Computed values

With DFT-PBEsol, we obtain for the neutral point defect Zn_Mg in Ca₅MgZn₂ (No. 69) (supercell size: 32 atoms, reference: pure elements) a formation energy of -0.2 eV.

Calculations on the neutral point defect V_O (site 4 of 6) in Ca₄LuB₃O₁₀ (No. 8) (supercell size: 36 atoms, reference: pure elements) with DFT-HSE06 yield a formation energy of 6.5 eV.